When Ba8ZnHg3As2P6 (P1) is calculated with r2SCAN (remark: doubtful: it includes the strain energy of another functional's geometry), the excess enthalpy over a mechanical mixture of P1 Ba4Hg2AsP3 and P1 Ba4Zn2AsP3 is 4.162 meV per atom.